First-principles data

Crystal	Case	Functional	Remark	Result
W interstitial in a-Zr₂Al₂O₇	total cell charge +6, mean over cells of the lowest-energy site	r2SCAN meta-GGA	a learned potential made the glass	q_Bader(W) 3.16 e; net magnetic moment (spin) 0.0 μB
bare (0001)-oriented cobalt surface	W atom (in Cl4W; bonded to 4 Cl, and to 5 Co of the surface) of reacted WCl6 (split into Cl4W (on Co) and 2 × Cl (on Co)), areal coverage of 1.19 per square nanometer	r2SCAN on r2SCAN+rVV10 geometries	other products may be lower	atoms-in-molecules (AIM) charge on W in the ground state 1.47 e; Q_Bader of W (final state, incl. core-hole charge) 1.01 e; on-site spin magnetic moment μ_s of W (ground state, no core hole) -0.97 μB; local spin magnetic moment on W in the core-hole state 1.10 μB; core-hole-induced increase in the adsorbate's Bader electron count (overestimates CT) 1.29